Simulation summary

An O atom (bonded to 2 In, 1 Ga and 1 Zn; 2.87 Å from the defect) (the lower in coupling of 2 such) at an O vacancy holding one H (charge +1; as H on metal; the missing O was bonded to 2 In and 1 Ga; nearest metals Ga at 1.9 Å, In at 2.0 Å, In at 2.4 Å, Ga at 3.3 Å and Zn at 3.4 Å) in melt-quenched amorphous InGaZnO$_{4}$ (quench rate 3 K/ps) was studied in HSE06 on r2SCAN geometries (remark: such values missed their lab check; a learned potential made the glass; the sign means little, as η is near 1), where its ¹⁷O quadrupolar coupling constant C_Q equals -2.69 MHz.